First-principles data

r2SCAN predicts that monoclinic Nb2Ni3Pt4 in #12 has an abs. cross section per particle volume (small sphere in water, 400–700 nm) of 7.8 μm²/μm³ and an abs. cross section per particle volume (small sphere in water, 700–1350 nm) of 3.5 μm²/μm³. r2SCAN+rVV10 predicts that triclinic C18H14N8 in #2 has a ΔE_hull of 291 meV atom⁻¹, a cohesive energy of the solid of 5.14 eV/atom and a density ρ of 1.47 g/cm³. r2SCAN+rVV10 gives monoclinic C11H11ClO3 in #4 a volume per atom of 9.9 Å3/atom. r2SCAN predicts that tetragonal Pd2Cu9Au in #123 has a shear modulus G of 56.5 GPa, an E-modulus of 152 GPa, a lateral contraction ratio ν of 0.35, a density ρ of 10.8 g/cm³, an inverse volume compressibility of 167 GPa and an elastic anisotropy (universal index) of 1.2. r2SCAN gives tetragonal SrCaIr2N2 in #115 a Bader partial charge averaged over Sr sites of 1.47 e, a Bader partial charge averaged over Ca sites of 1.48 e, a Bader partial charge averaged over Ir sites of -0.15 e and a Bader partial charge averaged over N sites of -1.32 e. r2SCAN predicts that tetragonal La2YMgC in #123 has a real permittivity ε′ at 633 nm of 0.53 and an imaginary permittivity ε″ at 633 nm of 17. r2SCAN predicts that rhombohedral Ca3Ag2In7 in #166 has a ρλ figure of merit along the worst transport axis of 24.9 ×10⁻¹⁶ Ω m². HSE06 gives monoclinic C13H8BrNOS in #4 a calculated smallest valence-to-conduction band separation at the same k-point of 3.37 eV and a calculated band gap in the presence of spin-orbit coupling of 3.37 eV. r2SCAN+rVV10 predicts that orthorhombic SnSO4 in #62 has an average electron effective mass of 0.88 m_0. r2SCAN + SOC predicts that C4H10N2S in P21/c has a spin-orbit-induced spin splitting in the valence band of 0.00 meV, a valence-band spin-splitting coefficient α of 0.00 eV Å, a spin splitting of the conduction band of 0.00 meV and a spin-splitting strength α in the conduction band of 0.00 eV Å. r2SCAN+rVV10 gives orthorhombic La4C2Cl5 in #71 a real permittivity ε′ at 633 nm of 7.3 and an imaginary permittivity ε″ at 633 nm of 2.7. r2SCAN predicts that orthorhombic Pd3AuSn2 in #26 has a perceptual lightness L* of 78, an a* (CIELAB colour) of 2, a CIELAB b* of 6 and a C* of 6. r2SCAN+rVV10 gives K2IrBr6 in C2/m an Ir magnetic moment of 0.51 Bohr magnetons. r2SCAN gives orthorhombic BaPt2Zn5 in #71 an interband contribution to ε_2 at 3 eV of 5.7 and an interband contribution to ε_2 at 5 eV of 5.6. r2SCAN+U gives cubic RaSrMnAmO6 in #216 a heat of formation of -2.77 eV/atom. r2SCAN+rVV10 shifted to the HSE06 gap gives monoclinic C14H8CuN4S2 in #15 a principal index of refraction at λ = 589 nm with vibration direction 54° from c of 1.60, a refractive index along the b axis at 589 nm of 1.96 and a real part of the refractive index at 589 nm with the electric field 31° off the a axis of 2.26. r2SCAN predicts that trigonal MnFeSi in #156 has an interband contribution to ε_2 at 3 eV of 21 and an interband contribution to ε_2 at 5 eV of 8.1. r2SCAN gives hexagonal ScGa2 in #191 an unscreened Drude ħω_p of 4.90 eV, a lowest of the three principal unscreened plasma energies of 4.36 eV, a lowest plasmon excitation energy of 7.78 eV, a solar absorptance α_s (opaque) of 43 %, a daylight transmittance of a 10 nm film of 19 % and a width of the hyperbolic frequency range of 0.00 eV. r2SCAN predicts that Sr3LaAu4 in Im-3m has an abs. cross section per particle volume (small sphere in water, 400–700 nm) of 35 μm²/μm³ and an abs. cross section per particle volume (small sphere in water, 700–1350 nm) of 8.2 μm²/μm³. HSE06 predicts that trigonal CsTlNiBr6 in #149 has a calculated electronic band gap of 2.64 eV. r2SCAN gives cubic HfNiRhGa in #216 an interband contribution to ε_2 at 3 eV of 16 and an interband contribution to ε_2 at 5 eV of 15. r2SCAN gives hexagonal Zr2Fe3Co in #194 an electron occupation of the 4d subshell per zirconium atom of 3.2, a barycentre of the filled part of the Zr 4d band referenced to the Fermi energy of -2.33 eV, an electron occupation of the 3d subshell per iron atom of 6.7, a barycentre of the filled part of the Fe 3d band referenced to the Fermi energy of -2.76 eV, an electron occupation of the 3d subshell per cobalt atom of 7.7 and a barycentre of the filled part of the Co 3d band referenced to the Fermi energy of -2.73 eV. r2SCAN predicts that monoclinic Sc6C2O3N in #12 has an avg. Bader vol. (Sc) of 9.1 Å³, an avg. Bader vol. (C) of 15.7 Å³, an avg. Bader vol. (O) of 13.2 Å³ and an avg. Bader vol. (N) of 14.1 Å³. r2SCAN+U gives RbNp(AsO4)2 in R-3 a ΔE_hull of 12 meV atom⁻¹ and a density ρ of 4.75 g/cm³.